Calculated properties

compound; case; method; result
4H-carborundum; P_Si–Va_Si pair, 4H polytype, charge 0, spin 3/2, on the hexagonal site of Si and the quasi-cubic site of Si, about Cs symmetry, nucleus: C with 3 Si at 1.83 to 1.84 Å, with the most spin; HSE06; "A_iso(¹³C) 41.1 MHz; axial component b of the carbon-13 hyperfine tensor (A∥ = a + 2b) 19.7 MHz; spin-up minus spin-down electron count in the atom's Voronoi cell 0.693 electrons; spin-up minus spin-down s occupation in the atom's PAW sphere 0.029 electrons; p-orbital spin population in the atom's PAW sphere 0.339 electrons"
diamond (carbon); O_C defect, charge +1, spin 1/2, about C3v symmetry, nucleus: C with 3 C at 1.48 Å, with the most spin; DD-PBE0 on HSE06 geometries; "A_iso(¹³C) 135 MHz; axial component b of the carbon-13 hyperfine tensor (A∥ = a + 2b) 77.6 MHz; spin-up minus spin-down electron count in the atom's Voronoi cell 0.658 electrons"